Crystal, Symmetry, Case, Method, Result
TiP₂S₆, R3, "sheet, 2 layers", HSEsol, computed electronic band gap 2.26 eV
Cs₂ThH₂S₄, P1̄, -, PBEsol, formation energy per atom -1.22 eV/atom
Ba₂RhNi, R3m, -, HSE06, computed electronic band gap 0.00 eV
K₂Na₂HgAs₂ (112̄0), R3̄m, 8.0 Å film, HISS, "computed direct gap Eg,dir 1.078 eV"